Simulation summary

layer of (100)-oriented o-Hf0.5Zr0.5O2 with an amorphous Al2O3 underlayer, O atom (bonded to 3 Al at 1.76 to 1.98 Å; 2.6 Å from the defect's centre; 2.0 Å into the amorphous Al2O3 from the interface) at interstitial H (charge +1; 1.5 Å into the amorphous Al2O3 from the interface) in a stack by HSE06 (remark: one small model of the interface; the alloy is an ordered stand-in) -> q_O (IAO, ground state) -0.90 e